Calculated properties

compound & symmetry & case & method & remark & result \\
\hline
AlGa2P3 & P3m1, No. 156 & - & DFT (PBEsol) & - & hole effective mass m_h* harmonically averaged over directions 0.258 mₑ \\
C20H28Se4 & P-1, No. 2 & fixed C20H28S4 cell & r2SCAN+D3(BJ) & doubtful: the cell isn't fully relaxed & hole effective mass m_h* harmonically averaged over directions 1.203 mₑ \\
Ca3SO6 & R-3 & on the lattice of Ca3SeO6 & TASK & doubtful & hole effective mass m_h* harmonically averaged over directions 2.725 mₑ \\
Al5AsGaP5 & P3m1, No. 156 & under biaxial strain of -1.2% in the (0001) plane & MS2 & - & hole effective mass m_h* harmonically averaged over directions 0.414 mₑ \\
Al2O6PbZr & R32, No. 155 & - & DFT (PBEsol) & - & hole effective mass m_h* harmonically averaged over directions 1.238 mₑ \\
C2H6N10O2 & P-1, No. 2 & - & optB86b-vdW & doubtful & hole effective mass m_h* harmonically averaged over directions 5.928 mₑ \\
Cd3MgTe4 & P-4m2, No. 115 & fixed MgZn3Te4 cell & DFT (r2SCAN) & - & hole effective mass m_h* harmonically averaged over directions 0.293 mₑ \\
O8SiSn2Zn2 & C2/m, No. 12 & - & DFT (PBEsol) & doubtful & hole effective mass m_h* harmonically averaged over directions 3.417 mₑ \\
CH3F2NOS & P-1, No. 2 & P = 0.5 GPa & HSE06+D3(BJ) & doubtful & hole effective mass m_h* harmonically averaged over directions 6.087 mₑ \\
FeBiTe & P21/c & on the lattice of FeSbTe & AM05 & doubtful: the gap is so narrow that the bands may be inverted & hole effective mass m_h* harmonically averaged over directions 0.485 mₑ \\
AlBGaSb3 & Cm, No. 8 & - & DFT (r2SCAN) & doubtful: the gap is so narrow that the bands may be inverted & hole effective mass m_h* harmonically averaged over directions 0.122 mₑ \\
Cu2TiSe2Te & Imm2 & - & DFT (PBEsol) & doubtful: the gap is so narrow that the bands may be inverted & hole effective mass m_h* harmonically averaged over directions 0.531 mₑ \\
CaClI & C2/m & - & DFT (LDA) & doubtful & hole effective mass m_h* harmonically averaged over directions 0.992 mₑ \\
InO4V-V & - & under biaxial strain of +1.6% in the (001) plane & HLE17 & - & hole effective mass m_h* harmonically averaged over directions 1.512 mₑ \\
phenacite-type Ge3N4 & - & - & MS0 & doubtful & hole effective mass m_h* harmonically averaged over directions 5.429 mₑ \\
AsCs2K2Mg4Sb3 & I4mm, No. 107 & - & SCAN & - & hole effective mass m_h* harmonically averaged over directions 0.545 mₑ \\
MgIn2SiN4 & I-42m & +2.4% biaxial strain in the (001) plane, other dimensions held & DFT (PBEsol) & - & hole effective mass m_h* harmonically averaged over directions 0.890 mₑ; strain energy E_s 14.53 meV atom⁻¹; average of the two in-plane principal stresses (tension taken as positive) 7.342 GPa \\
NaSbTe2 & P1 & P1 order with 58% unlike pairs & DFT (PBEsol) & - & hole effective mass m_h* harmonically averaged over directions 0.686 mₑ; relative energy E_rel (reference: C2/c ordering) 4.829 meV atom⁻¹ \\
SiGeS4 & I-4 & -3% biaxial strain in the (100) plane, other dimensions held & SCAN & doubtful & hole effective mass m_h* harmonically averaged over directions 1.076 mₑ \\
As4Ga4HgS & R3m, No. 160 & under biaxial strain of -2.4% in the (10-10) plane & DFT (PBEsol) & - & hole effective mass m_h* harmonically averaged over directions 0.080 mₑ; strain energy E_s 12.19 meV atom⁻¹; average of the two in-plane principal stresses (tension taken as positive) -3.482 GPa \\
MgSSe4Zn4 & R3m, No. 160 & under biaxial strain of -1.5% in the (10-10) plane & DFT (r2SCAN) & - & hole effective mass m_h* harmonically averaged over directions 0.392 mₑ; strain energy E_s 3.878 meV atom⁻¹; average of the two in-plane principal stresses (tension taken as positive) -1.744 GPa \\
WCl6 & R-3 & at 1.5 GPa & r2SCAN+rVV10 & - & hole effective mass m_h* harmonically averaged over directions 0.873 mₑ \\
rhombohedral BiFeO3 & R3c, No. 161 & under biaxial strain of -2% in the (11-20) plane & HISS & doubtful & hole effective mass m_h* harmonically averaged over directions 1.774 mₑ \\
BaHf2O7Zr & C2, No. 5 & - & DFT (LDA) & doubtful & hole effective mass m_h* harmonically averaged over directions 2.121 mₑ \\
Na2PtS2 & Immm, No. 71 & uniaxial strain ε = -0.8% along [010] & DFT (r2SCAN) & - & hole effective mass m_h* harmonically averaged over directions 1.129 mₑ; strain energy E_s 0.372 meV atom⁻¹; uniaxial stress (tension positive) -0.678 GPa \\
Cd2HgMgS4 & I-42m, No. 121 & uniaxial strain ε = +1.6% along [100] & DFT (PBEsol) & - & hole effective mass m_h* harmonically averaged over directions 0.369 mₑ; median photon energy of the optical transitions 5.387 eV; strain energy E_s 0.494 meV atom⁻¹; uniaxial stress (tension positive) 0.449 GPa \\
Ne & Fm-3m & - & r2SCAN+D3(BJ) & doubtful: two programs disagree under rVV10 & hole effective mass m_h* harmonically averaged over directions 5.431 mₑ \\
C10H14O4Pt & P-1 & at 6 GPa & rVV10 & doubtful & hole effective mass m_h* harmonically averaged over directions 1.435 mₑ \\
PdSe3Si & C2/m, No. 12 & uniaxial strain ε = -1% along [100] & r2SCAN+rVV10 & - & hole effective mass m_h* harmonically averaged over directions 1.019 mₑ \\
CdCl6CsLa & P312, No. 149 & - & hybrid DFT (HSE06) & doubtful & hole effective mass m_h* harmonically averaged over directions 5.972 mₑ \\
C6H9N3S2 & P21 & -1.2% biaxial strain in the (001) plane & r2SCAN+D3(BJ) & doubtful & hole effective mass m_h* harmonically averaged over directions 8.221 mₑ \\
GaAl4P4As & R3m & - & DFT (PBEsol) & - & hole effective mass m_h* harmonically averaged over directions 0.329 mₑ \\